DFT results

## CCrGeV (space group P-3m1)
r²SCAN results
electron occupation of the 3d subshell per vanadium atom: 3.9
occupied V 3d band center relative to the Fermi level: -2.69 eV
electron occupation of the 3d subshell per chromium atom: 5.0
occupied Cr 3d band center relative to the Fermi level: -2.74 eV
electron occupation of the 4s subshell per germanium atom: 1.5
occupied Ge 4s band center relative to the Fermi level: -8.98 eV

## CSe3Ti3 (space group P2_1/m)
r²SCAN results
electron occupation of the 3d subshell per titanium atom: 2.8
occupied Ti 3d band center relative to the Fermi level: -2.77 eV
electron occupation of the 2p subshell per carbon atom: 3.4
occupied C 2p band center relative to the Fermi level: -3.55 eV
electron occupation of the 4p subshell per selenium atom: 4.5
occupied Se 4p band center relative to the Fermi level: -3.27 eV